DFT results

compound & space group & method & result \\
\hline
hexagonal Mg$_{3}$Si$_{2}$O$_{9}$H$_{4}$ & P6$_{3}$cm, no. 185 & r²SCAN+rVV10 & conduction-band effective mass parallel to the ab plane 0.49 m0; electron effective mass along c 0.60 m0 \\
C20H14SSe & P-1 & r²SCAN+rVV10 & m$_{e}$* at 2° from a 9.6 m0; electron effective mass at 16° from the normal to the ab plane 35 m0 \\
CrSeCl & P3m1 & r²SCAN+rVV10 & conduction-band effective mass parallel to the ab plane 1.1 m0; electron effective mass along c 1.5 m0 \\
monoclinic C$_{2}$H$_{7}$NS & Cc, no. 9 & r²SCAN+rVV10 & electron effective mass along a direction 10° from [001] 1.2 m0; electron effective mass along [010] 1.7 m0; electron effective mass m* along a direction tilted 10° from the reciprocal axis a* 1.8 m0 \\
monoclinic Y$_{2}$WO$_{10}$Te$_{2}$ & C2/c, no. 15 & r²SCAN & electron effective mass at 6° from the normal to the ab plane 4.6 m0; electron effective mass along [010] 11 m0; m$_{e}$* at 6° from a 14 m0 \\
K2Ag2HgCl6 & C2/m & r²SCAN+rVV10 & m$_{e}$* at 6° from a 0.62 m0; electron effective mass at 6° from the normal to the ab plane 0.65 m0; electron effective mass along [010] 0.72 m0 \\
Cs5CuPoO2 & P4/mmm & r²SCAN+rVV10 & conduction-band effective mass parallel to the ab plane 0.75 m0; electron effective mass along c 0.39 m0 \\
triclinic C$_{10}$H$_{11}$N$_{3}$O$_{4}$ & P$\bar{1}$, no. 2 & r²SCAN+rVV10 & m$_{e}$* at 2° from a 5.6 m0; m$_{e}$* at 9° from the (010) plane normal 23 m0 \\
monoclinic magnesium nickel oxide (MgNi$_{2}$O$_{4}$) & Cm, no. 8 & r²SCAN+U & electron effective mass m* along a direction tilted 17° from the reciprocal axis a* 0.74 m0; electron effective mass along a direction 17° from [001] 0.92 m0; electron effective mass along [010] 0.99 m0 \\
tetragonal francium europium antimonide (FrEuSb) & P4/nmm, no. 129 & r²SCAN+rVV10 & conduction-band effective mass parallel to the ab plane 1.2 m0; electron effective mass along c 0.98 m0 \\
triclinic YAsSe$_{4}$ & P$\bar{1}$, no. 2 & r²SCAN+rVV10 & m$_{e}$* at 13° from [110] 0.46 m0; m$_{e}$* at 17° from [1$\bar{1}$0] 0.57 m0; electron effective mass at 16° from the normal to the ab plane 3.2 m0 \\
triclinic C$_{6}$H$_{4}$CuN$_{5}$ & P$\bar{1}$, no. 2 & r²SCAN+rVV10 & effective mass of electrons at an angle of 9° to the crystallographic b axis 4.2 m0; m$_{e}$* at 14° from a 10 m0; electron effective mass at 2° from the normal to the ab plane 22 m0 \\
triclinic C$_{8}$H$_{8}$ClCuN$_{2}$ & P$\bar{1}$, no. 2 & r²SCAN+rVV10 & electron effective mass at 10° from the normal to the ab plane 6.2 m0; m$_{e}$* at 7° from [110] 19 m0; m$_{e}$* at 10° from [1$\bar{1}$0] 21 m0 \\
C7H6O4 & P-1 & r²SCAN+rVV10 & m$_{e}$* at 20° from [11$\bar{1}$] 1.5 m0; m$_{e}$* at 14° from [1$\bar{1}$0] 3.5 m0; electron effective mass along a direction 17° from [001] 6.8 m0 \\
monoclinic Li$_{6}$NBrCl$_{2}$ & C2/m, no. 12 & r²SCAN & electron effective mass m* along a direction tilted 12° from the reciprocal axis a* 0.40 m0; electron effective mass along [010] 0.45 m0; electron effective mass along a direction 12° from [001] 0.50 m0 \\
monoclinic lithium yttrium scandium sulfide (Li$_{2}$YScS$_{4}$) & P2/m, no. 10 & r²SCAN & electron effective mass along a direction 5° from [001] 0.56 m0; electron effective mass along [010] 0.58 m0; electron effective mass m* along a direction tilted 5° from the reciprocal axis a* 0.88 m0 \\
orthorhombic lithium barium scandium telluride (LiBaScTe$_{3}$) & Cmcm, no. 63 & r²SCAN+rVV10 & conduction-band effective mass along a 0.30 m0; electron effective mass along [010] 0.76 m0; electron effective mass along c 0.96 m0 \\
MnSO4 & Pnma & r²SCAN+U & conduction-band effective mass along a 0.58 m0; electron effective mass along c 0.61 m0; electron effective mass along [010] 0.66 m0 \\
rhombohedral Ag$_{2}$TlAsCl$_{6}$ & R3, no. 146 & r²SCAN+rVV10 & conduction-band effective mass parallel to the ab plane 1.6 m0; electron effective mass along c 1.1 m0 \\
Mg3Ti2O7 & Cmc21 & r²SCAN & electron effective mass along c 1.3 m0; electron effective mass along [010] 3.8 m0; conduction-band effective mass along a 10 m0 \\
Zr2OsPtSb2 & I-42d & r²SCAN & conduction-band effective mass parallel to the ab plane 1.1 m0; electron effective mass along c 2.0 m0 \\
rhombohedral PaNBr & R$\bar{3}$m, no. 166 & r²SCAN+rVV10 & conduction-band effective mass parallel to the ab plane 7.5 m0; electron effective mass along c 18 m0 \\
UAc$_2$Rb$_3$S$_6$ & C2/m, #12 & r²SCAN+rVV10 & electron effective mass along [010] 0.48 m0; electron effective mass m* along a direction tilted 8° from the reciprocal axis a* 0.51 m0; electron effective mass along a direction 8° from [001] 0.64 m0 \\
AgIn2SbTe2 & Cmc21 & r²SCAN+rVV10 & electron effective mass along c 0.047 m0; electron effective mass along [010] 0.098 m0; conduction-band effective mass along a 0.16 m0 \\
ReAlSi & P4/nmm & r²SCAN & conduction-band effective mass parallel to the ab plane 0.78 m0; electron effective mass along c 0.33 m0 \\
tetragonal magnesium mercury selenide (MgHgSe$_{2}$) & P$\bar{4}$m2, no. 115 & r²SCAN+rVV10 & conduction-band effective mass parallel to the ab plane 0.12 m0; electron effective mass along c 0.15 m0 \\
BaAg6Te4 & Cm & r²SCAN+rVV10 & electron effective mass along [010] 0.080 m0; electron effective mass m* along a direction tilted 6° from the reciprocal axis a* 0.10 m0; electron effective mass along a direction 6° from [001] 0.21 m0 \\
Na5AuP2 & P63/mmc & r²SCAN & conduction-band effective mass parallel to the ab plane 0.55 m0; electron effective mass along c 0.31 m0 \\
orthorhombic cesium selenide (Cs$_{2}$Se) & Pnma, no. 62 & r²SCAN+rVV10 & electron effective mass along c 0.30 m0; electron effective mass along [010] 0.30 m0; conduction-band effective mass along a 0.33 m0 \\
rhombohedral CS$_{14}$ & R$\bar{3}$m, no. 166 & r²SCAN+rVV10 & conduction-band effective mass parallel to the ab plane 0.59 m0; electron effective mass along c 1.1 m0 \\
monoclinic Ca$_{2}$SiO$_{4}$ & P2$_{1}$/m, no. 11 & r²SCAN & electron effective mass along [010] 0.46 m0; electron effective mass along a direction 7° from [001] 0.61 m0; electron effective mass m* along a direction tilted 7° from the reciprocal axis a* 0.72 m0 \\
monoclinic thallium strontium iron chloride (TlSrFeCl$_{5}$) & C2/c, no. 15 & r²SCAN+U+rVV10 & m$_{e}$* at 5° from [10$\bar{1}$] 15 m0; m$_{e}$* at 11° from [101] 44 m0 \\